Simulation summary

LFP (#62), +1.5% uniaxial strain along [100]
functional: PBEsol
remark: not the ground state
longest distance from P to its first shell of neighbours: 1.570 Å
mean transverse strain: -0.395 %

tungsten diphosphide (#12), -0.75% uniaxial strain along [100]
functional: PBEsol
longest distance from P to its first shell of neighbours: 2.761 Å
mean transverse strain: 0.175 %

Ga6 N5 P1 (#8), +4.5% uniaxial strain along [010]
functional: PBEsol
longest distance from P to its first shell of neighbours: 2.269 Å
mean transverse strain: -1.092 %

Al3 As2 P1 (#36), -1.5% uniaxial strain along [010]
functional: PBEsol
longest distance from P to its first shell of neighbours: 2.382 Å
mean transverse strain: 0.391 %